Calculated properties

[PBEsol on r2SCAN geometries] Nb4N3 (I4/mmm), dissolved K, rich limits set by the pure elements or spontaneous vacancies, ignoring other compounds (remark: the same calculation in r2SCAN missed its lab check; this route is in doubt): equilibrium E_a for Nb-vacancy-assisted diffusion from the ground-state site, Nb-rich = 5.66 eV, equilibrium activation energy for diffusion by the Nb vacancy mechanism, relative to its most stable site (N-rich limit) = 3.62 eV
[PBEsol on r2SCAN geometries] NbSi2 (P6222), Sc impurity, rich limits set by the pure elements or spontaneous vacancies, ignoring other compounds (remark: the same calculation in r2SCAN missed its lab check; this route is in doubt): equilibrium E_a for Nb-vacancy-assisted diffusion from the ground-state site, Nb-rich = 8.75 eV, equilibrium activation energy for diffusion by the Nb vacancy mechanism, relative to its most stable site (Si-rich limit) = 6.78 eV
[r2SCAN meta-GGA] NbN (P-6m2), Hf impurity, rich limits set by the pure elements or spontaneous vacancies, ignoring other compounds (remark: this method missed its lab check): equilibrium E_a for Nb-vacancy-assisted diffusion from the ground-state site, Nb-rich = 6.43 eV, equilibrium activation energy for diffusion by the Nb vacancy mechanism, relative to its most stable site (N-rich limit) = 3.78 eV
[r2SCAN meta-GGA] Nb2N (P-31m), Sn impurity, rich limits set by the pure elements or spontaneous vacancies, ignoring other compounds (remark: this method missed its lab check; this route is in doubt): equilibrium E_a for Nb-vacancy-assisted diffusion from the ground-state site, Nb-rich = 5.79 eV, equilibrium activation energy for diffusion by the Nb vacancy mechanism, relative to its most stable site (N-rich limit) = 4.22 eV
[r2SCAN meta-GGA] NbC (Fm-3m), dissolved Hf, rich limits set by the pure elements or spontaneous vacancies, ignoring other compounds (remark: this method missed its lab check; this route is in doubt): equilibrium E_a for Nb-vacancy-assisted diffusion from the ground-state site, Nb-rich = 8.31 eV, equilibrium activation energy for diffusion by the Nb vacancy mechanism, relative to its most stable site (C-rich limit) = 8.25 eV